KSn2P2 (space group R-3m) | r²SCAN+rVV10 | N(EF) 0.29 per eV per atom
Mg6ZnSn (space group P4/mmm, #123) | DFT-r2SCAN | N(EF) 0.37 per eV per atom
CaIrZnGa (space group Cmc2_1, #36) | DFT-r2SCAN | N(EF) 0.51 per eV per atom
TbNi2B2C (space group I4/mmm, #139) | DFT-r2SCAN | N(EF) 0.51 per eV per atom
BaCu3S3 (space group Pm-3n, #223) | DFT-r2SCAN | N(EF) 0.29 per eV per atom
Zr8Sn (space group I4/mmm, #139) | DFT-r2SCAN | N(EF) 0.99 per eV per atom
Hf4Co2Zn5 (space group P2/m, #10) | DFT-r2SCAN | N(EF) 0.56 per eV per atom
TaNb2W5 (space group I4/mmm) | DFT-r2SCAN | N(EF) 0.42 per eV per atom
Pt7In3 (space group C2/m, #12) | DFT-r2SCAN | N(EF) 0.51 per eV per atom
CaY3Sb4 (space group P2/c, #13) | r²SCAN+rVV10 | N(EF) 0.33 per eV per atom
LaGaSn2 (space group P4/mmm, #123) | DFT-r2SCAN | N(EF) 0.36 per eV per atom
AgNTe2 (space group Cmmm, #65) | r²SCAN+rVV10 | N(EF) 0.32 per eV per atom
La2NiSi3 (space group Fmmm, #69) | DFT-r2SCAN | N(EF) 0.66 per eV per atom
Ni8AlGe2 (space group C2/m, #12) | DFT-r2SCAN | N(EF) 0.74 per eV per atom
Ti2GaAl6 (space group C2/m, #12) | DFT-r2SCAN | N(EF) 0.34 per eV per atom
Sr4Ti3NbO12 (space group Im-3m, #229) | r²SCAN+U | N(EF) 0.21 per eV per atom
La2Rh3IrSb4 (space group P-4m2, #115) | DFT-r2SCAN | N(EF) 0.57 per eV per atom
Ba3Pd3Zn (space group C2/m) | DFT-r2SCAN | N(EF) 0.36 per eV per atom
MgHf3Co4 (space group R-3m, #166) | DFT-r2SCAN | N(EF) 0.34 per eV per atom
AgMgIn2Te4 (space group Fmm2) | r²SCAN+rVV10 | N(EF) 0.18 per eV per atom
Ba3Zn2Ge3 (space group Cmcm, #63) | DFT-r2SCAN | N(EF) 0.022 per eV per atom
Sc5Cr2C7 (space group Cmmm, #65) | DFT-r2SCAN | N(EF) 0.21 per eV per atom
TiRhPtGa (space group I-4m2, #119) | DFT-r2SCAN | N(EF) 0.21 per eV per atom
LaTiAlGe2 (space group I-4m2, #119) | DFT-r2SCAN | N(EF) 0.51 per eV per atom